Formula, Symmetry, Theory, Remark, Result
Nb2Ru3Ge2, R3m, HSE06 + SOC, -, intrinsic carrier concentration at 600 K 8.9e+16 per cm³; intrinsic carrier concentration at 900 K 1.7e+18 per cm³
LiSr2Ge3, Fmmm, r2SCAN + SOC, "The undoped crystal's own electrons and holes change the coefficient by 10 μV/K or more up to 10²⁰ per cm³ at 300 K, up to 10²¹ at 600 K and up to 10²¹ at 900 K, and the second set's often at heavier doping and lower temperature too. Those values, of which some even have their sign reversed, hang on the overlap, and on giving electrons and holes the same relaxation time. r2SCAN can close a real gap. HSE06 gives these bands no gap", intrinsic carrier concentration at 300 K 4.5e+20 per cm³; intrinsic carrier concentration at 600 K 4.9e+20 per cm³; intrinsic carrier concentration at 900 K 5.6e+20 per cm³
Ba3Sr2CaTe6, C2/m, HSE06 + SOC, -, intrinsic carrier concentration at 900 K 2.9e+14 per cm³
copper tungsten selenide (Cu2WSe4), P-42m, r2SCAN + SOC, "The undoped crystal's own electrons and holes change the coefficient by 10 μV/K or more up to 10¹⁸ per cm³ at 900 K, and the second set's often at heavier doping and lower temperature too. Those values hang on the gap, and on giving electrons and holes the same relaxation time. r2SCAN usually makes a gap too narrow. HSE06 gives these bands a gap of 1.59 eV", intrinsic carrier concentration at 600 K 6.8e+15 per cm³; intrinsic carrier concentration at 900 K 4.2e+17 per cm³
Mo3Te2Se2S2, P3m1, HSE06 + SOC, -, intrinsic carrier concentration at 300 K 2.1e+20 per cm³; intrinsic carrier concentration at 600 K 2.5e+20 per cm³; intrinsic carrier concentration at 900 K 3e+20 per cm³
Ag2CdSiTe3S, Cm, r2SCAN + SOC, "The undoped crystal's own electrons and holes change the coefficient by 10 μV/K or more up to 10¹⁹ per cm³ at 900 K, and the second set's often at heavier doping and lower temperature too. Those values hang on the gap, and on giving electrons and holes the same relaxation time. r2SCAN usually makes a gap too narrow. HSE06 gives these bands a gap of 1.13 eV", intrinsic carrier concentration at 600 K 2.1e+16 per cm³; intrinsic carrier concentration at 900 K 4.7e+17 per cm³
Cd4OS3, Pmn21, r2SCAN + SOC, "The undoped crystal's own electrons and holes change the coefficient by 10 μV/K or more up to 10¹⁸ per cm³ at 900 K, and the second set's often at heavier doping and lower temperature too. Those values hang on the gap, and on giving electrons and holes the same relaxation time. r2SCAN usually makes a gap too narrow. HSE06 gives these bands a gap of 1.77 eV", intrinsic carrier concentration at 600 K 4.6e+14 per cm³; intrinsic carrier concentration at 900 K 3.9e+16 per cm³
YRhTe, F-43m, HSE06 + SOC, -, intrinsic carrier concentration at 600 K 7.7e+15 per cm³; intrinsic carrier concentration at 900 K 2.6e+17 per cm³
Ag2Ga2Te3S, C2, r2SCAN + SOC, "The undoped crystal's own electrons and holes change the coefficient by 10 μV/K or more up to 10¹⁸ per cm³ at 900 K, and the second set's often at heavier doping and lower temperature too. Those values hang on the gap, and on giving electrons and holes the same relaxation time. r2SCAN usually makes a gap too narrow. HSE06 gives these bands a gap of 1.32 eV", intrinsic carrier concentration at 600 K 2.6e+15 per cm³; intrinsic carrier concentration at 900 K 1e+17 per cm³
Ba2PdO3, Immm, r2SCAN + SOC, "The undoped crystal's own electrons and holes change the coefficient by 10 μV/K or more up to 10¹⁸ per cm³ at 300 K, up to 10²⁰ at 600 K and up to 10²⁰ at 900 K, and the second set's often at heavier doping and lower temperature too. Those values, of which some even have their sign reversed, hang on the gap, and on giving electrons and holes the same relaxation time. r2SCAN usually makes a gap too narrow. HSE06 gives these bands a gap of 1.70 eV", intrinsic carrier concentration at 300 K 2.5e+17 per cm³; intrinsic carrier concentration at 600 K 1.2e+19 per cm³; intrinsic carrier concentration at 900 K 5.6e+19 per cm³
CuHg2BS4, I-4, r2SCAN + SOC, "The undoped crystal's own electrons and holes change the coefficient by 10 μV/K or more up to 10¹⁹ per cm³ at 600 K and up to 10²⁰ at 900 K, and the second set's often at heavier doping and lower temperature too. Those values, of which some even have their sign reversed, hang on the gap, and on giving electrons and holes the same relaxation time. r2SCAN usually makes a gap too narrow. HSE06 gives these bands a gap of 1.27 eV", intrinsic carrier concentration at 300 K 1.4e+15 per cm³; intrinsic carrier concentration at 600 K 3.8e+17 per cm³; intrinsic carrier concentration at 900 K 3.8e+18 per cm³
LaInS3, Pnma, r2SCAN + SOC, "The undoped crystal's own electrons and holes change the coefficient by 10 μV/K or more up to 10¹⁸ per cm³ at 900 K, and the second set's often at heavier doping and lower temperature too. Those values hang on the gap, and on giving electrons and holes the same relaxation time. r2SCAN usually makes a gap too narrow. HSE06 gives these bands a gap of 1.79 eV", intrinsic carrier concentration at 900 K 6.5e+16 per cm³
α-tin monoselenide, -, HSE06 + SOC, -, intrinsic carrier concentration at 600 K 2.2e+15 per cm³; intrinsic carrier concentration at 900 K 1.3e+17 per cm³
aluminum antimonide (AlSb), P42/mnm, r2SCAN + SOC, "The undoped crystal's own electrons and holes change the coefficient by 10 μV/K or more up to 10¹⁸ per cm³ at 900 K, and the second set's often at heavier doping and lower temperature too. Those values hang on the gap, and on giving electrons and holes the same relaxation time. r2SCAN usually makes a gap too narrow. HSE06 gives these bands a gap of 1.12 eV", intrinsic carrier concentration at 600 K 3.6e+15 per cm³; intrinsic carrier concentration at 900 K 1.5e+17 per cm³
SrCaGaGeN, P21/m, HSE06 + SOC, -, intrinsic carrier concentration at 300 K 1.8e+15 per cm³; intrinsic carrier concentration at 600 K 5.8e+17 per cm³; intrinsic carrier concentration at 900 K 5.4e+18 per cm³
antifluorite dimagnesium carbide, -, r2SCAN + SOC, "The undoped crystal's own electrons and holes change the coefficient by 10 μV/K or more up to 10¹⁸ per cm³ at 900 K, and the second set's often at heavier doping and lower temperature too. Those values hang on the gap, and on giving electrons and holes the same relaxation time. r2SCAN usually makes a gap too narrow. HSE06 gives these bands a gap of 1.39 eV", intrinsic carrier concentration at 600 K 3.7e+15 per cm³; intrinsic carrier concentration at 900 K 2.4e+17 per cm³
La2AuAs2O, C2/m, HSE06 + SOC, -, intrinsic carrier concentration at 300 K 6.6e+16 per cm³; intrinsic carrier concentration at 600 K 3e+18 per cm³; intrinsic carrier concentration at 900 K 1.4e+19 per cm³
La2SnS5, Pbam, HSE06 + SOC, -, intrinsic carrier concentration at 300 K 9.2e+13 per cm³; intrinsic carrier concentration at 600 K 9.6e+16 per cm³; intrinsic carrier concentration at 900 K 1.4e+18 per cm³
BaCaMgSbP, Cmc21, r2SCAN + SOC, "The undoped crystal's own electrons and holes change the coefficient by 10 μV/K or more up to 10¹⁸ per cm³ at 900 K, and the second set's often at heavier doping and lower temperature too. Those values hang on the gap, and on giving electrons and holes the same relaxation time. r2SCAN usually makes a gap too narrow. HSE06 gives these bands a gap of 1.19 eV", intrinsic carrier concentration at 600 K 4e+15 per cm³; intrinsic carrier concentration at 900 K 1.9e+17 per cm³
AgNbS3, Cmcm, r2SCAN + SOC, "The undoped crystal's own electrons and holes change the coefficient by 10 μV/K or more up to 10¹⁹ per cm³ at 300 K, up to 10²⁰ at 600 K and up to 10²⁰ at 900 K, and the second set's often at heavier doping and lower temperature too. Those values hang on the overlap, and on giving electrons and holes the same relaxation time. r2SCAN can close a real gap. HSE06 gives these bands a gap of 0.29 eV", intrinsic carrier concentration at 300 K 2.8e+19 per cm³; intrinsic carrier concentration at 600 K 5.1e+19 per cm³; intrinsic carrier concentration at 900 K 8.5e+19 per cm³
PtIn8O8, Fm-3m, r2SCAN + SOC, "The undoped crystal's own electrons and holes change the coefficient by 10 μV/K or more up to 10¹⁸ per cm³ at 900 K, and the second set's often at heavier doping and lower temperature too. Those values hang on the gap, and on giving electrons and holes the same relaxation time. r2SCAN usually makes a gap too narrow. HSE06 gives these bands a gap of 1.66 eV", intrinsic carrier concentration at 900 K 1.3e+17 per cm³
Sr2AgCuO4, P4/mmm, HSE06 + SOC, -, intrinsic carrier concentration at 300 K 7.9e+20 per cm³; intrinsic carrier concentration at 600 K 8.2e+20 per cm³; intrinsic carrier concentration at 900 K 8.5e+20 per cm³
1T-titanium disulfide, P-3m1, HSE06 + SOC, -, intrinsic carrier concentration at 300 K 3.8e+14 per cm³; intrinsic carrier concentration at 600 K 3.4e+17 per cm³; intrinsic carrier concentration at 900 K 4.9e+18 per cm³
Ba2ZnHfS5, Cmc21, r2SCAN + SOC, "The undoped crystal's own electrons and holes change the coefficient by 10 μV/K or more up to 10¹⁸ per cm³ at 900 K, and the second set's often at heavier doping and lower temperature too. Those values hang on the gap, and on giving electrons and holes the same relaxation time. r2SCAN usually makes a gap too narrow. HSE06 gives these bands a gap of 1.90 eV", intrinsic carrier concentration at 900 K 3.8e+16 per cm³
Hf2Ru3Sb2, R3m, HSE06 + SOC, -, intrinsic carrier concentration at 600 K 1.1e+16 per cm³; intrinsic carrier concentration at 900 K 6.6e+17 per cm³
CaAlSiH, P3m1, HSE06 + SOC, -, intrinsic carrier concentration at 600 K 9.9e+15 per cm³; intrinsic carrier concentration at 900 K 3.3e+17 per cm³
CdIn4As4Se, R3m, HSE06 + SOC, -, intrinsic carrier concentration at 300 K 1.3e+15 per cm³; intrinsic carrier concentration at 600 K 1.3e+17 per cm³; intrinsic carrier concentration at 900 K 8.5e+17 per cm³
Y2Ti2O5Se2, I4/mmm, r2SCAN + SOC, "The undoped crystal's own electrons and holes change the coefficient by 10 μV/K or more up to 10¹⁹ per cm³ at 600 K and up to 10²⁰ at 900 K, and the second set's often at heavier doping and lower temperature too. Those values, of which some even have their sign reversed, hang on the gap, and on giving electrons and holes the same relaxation time. r2SCAN usually makes a gap too narrow. HSE06 gives these bands a gap of 1.13 eV", intrinsic carrier concentration at 300 K 1.6e+16 per cm³; intrinsic carrier concentration at 600 K 2.3e+18 per cm³; intrinsic carrier concentration at 900 K 1.7e+19 per cm³
Ba2AlTe4, P21/m, r2SCAN + SOC, "The undoped crystal's own electrons and holes change the coefficient by 10 μV/K or more up to 10²⁰ per cm³ at 300 K, up to 10²¹ at 600 K and up to 10²¹ at 900 K, and the second set's often at heavier doping and lower temperature too. Those values, of which some even have their sign reversed, hang on the overlap, and on giving electrons and holes the same relaxation time. r2SCAN can close a real gap. HSE06 gives these bands no gap", intrinsic carrier concentration at 300 K 1.9e+21 per cm³; intrinsic carrier concentration at 600 K 1.9e+21 per cm³; intrinsic carrier concentration at 900 K 1.9e+21 per cm³
kesterite Ag2ZnGeSe4, -, r2SCAN + SOC, "The undoped crystal's own electrons and holes change the coefficient by 10 μV/K or more up to 10¹⁹ per cm³ at 900 K, and the second set's often at heavier doping and lower temperature too. Those values, of which some even have their sign reversed, hang on the gap, and on giving electrons and holes the same relaxation time. r2SCAN usually makes a gap too narrow. HSE06 gives these bands a gap of 1.23 eV", intrinsic carrier concentration at 600 K 2.7e+16 per cm³; intrinsic carrier concentration at 900 K 5.3e+17 per cm³
Mg3Cu2Zn2P4, P-3m1, HSE06 + SOC, -, intrinsic carrier concentration at 300 K 1.9e+18 per cm³; intrinsic carrier concentration at 600 K 1.6e+19 per cm³; intrinsic carrier concentration at 900 K 4e+19 per cm³
Bi4Ti3O12, I4/mmm, r2SCAN + SOC, -, intrinsic carrier concentration at 900 K 6.2e+15 per cm³